DFT results

When Mg on the Os site (Mg_Os) in H13LiMg4Os2 [P6_3/mmc, no. 194] is calculated with HSE06, the (+2/0) thermodynamic transition level above the valence band edge is 2.46 eV and the (+2/0) thermodynamic transition level below the conduction band edge is 2.13 eV.
We ran r2SCAN+rVV10 with HSE06 band edges on a F substitutional on Te (F_Te) in sulvanite Cu3NbTe4 (remark: further charges may be stable) and found that its (+1/0) thermodynamic transition level above the valence band edge is 1.23 eV and its (+1/0) thermodynamic transition level below the conduction band edge is 0.30 eV.
We ran r2SCAN with HSE06 band edges on a F substitutional on O (F_O) in BaN2O2Si2 [Pbcn, no. 60] (remark: further charges may be stable) and found that its (+1/-1) thermodynamic transition level above the valence band edge is 4.35 eV and its (+1/-1) thermodynamic transition level below the conduction band edge is 0.09 eV.
We ran HSE06 on a vacancy on the O sublattice (V_O) in bixbyite In2O3 and found that its (+2/+1) thermodynamic transition level above the valence band edge is 2.52 eV and its (+2/+1) thermodynamic transition level below the conduction band edge is 0.08 eV.
We ran PBE0 on the complex formed by a Lu substitutional on Hf and a Mg substitutional on Hf (Lu_Hf–Mg_Hf) in monoclinic HfO2 (remark: the host may rearrange around Lu_Hf–Mg_Hf(0); the host may rearrange around Lu_Hf–Mg_Hf(-1)) and found that its (0/-1) thermodynamic transition level above the valence band edge is 1.40 eV.
We ran DD-RSH-CAM on a C substitutional on As (C_As) in AsPSiZn [I2_12_12_1, no. 24] and found that its (0/-1) thermodynamic transition level above the valence band edge is 0.04 eV and its (0/-1) thermodynamic transition level below the conduction band edge is 1.81 eV.
We ran HSE06 on a Be interstitial (Be_i) in Be2S3Zn [Fdd2, no. 43] (remark: further charges may be stable) and found that its (+2/+1) thermodynamic transition level above the valence band edge is 3.25 eV, its (+2/+1) thermodynamic transition level below the conduction band edge is 0.85 eV, its (+1/0) thermodynamic transition level above the valence band edge is 3.36 eV, its (+1/0) thermodynamic transition level below the conduction band edge is 0.74 eV, its (0/-2) thermodynamic transition level above the valence band edge is 3.55 eV and its (0/-2) thermodynamic transition level below the conduction band edge is 0.55 eV.
When interstitial H in Li3NbO4 [I-43m] is calculated with HSE06 (remark: further charges may be stable), the (+1/-1) thermodynamic transition level above the valence band edge is 4.70 eV and the (+1/-1) thermodynamic transition level below the conduction band edge is 0.95 eV.